Computed values

bare Cu(111) surface against an AlN(0001) surface with mixed NH2/NH3 termination, three NH2 for every NH3 on the top Al atoms, initial uptake of HfCl4 after the inhibitor butylphosphonic acid (100 Pa; a full layer wherever it stays), precursor at 10 Pa by transition-state theory on rev-vdW-DF2//r2SCAN+rVV10 (no better than guessing on published processes) (remark: this method missed its lab check on sticking probabilities; first steps on ideal surfaces, not a film's selectivity; the limits are for a further step that takes 1 s or no time; this approach missed its lab check on selectivity; uptake on Cu(111) is rough) => lower limit of the common logarithm of the Cu(111)-to-AlN uptake-rate ratio at 150 °C -18.9, lower limit of the common logarithm of the Cu(111)-to-AlN uptake-rate ratio at 250 °C -17.5, lower limit of the common logarithm of the Cu(111)-to-AlN uptake-rate ratio at 350 °C -16.5, upper limit of log10 of the uptake rate on Cu(111) over that on AlN at 150 °C -12.3, upper limit of log10 of the uptake rate on Cu(111) over that on AlN at 250 °C -9.7, upper limit of log10 of the uptake rate on Cu(111) over that on AlN at 350 °C -7.8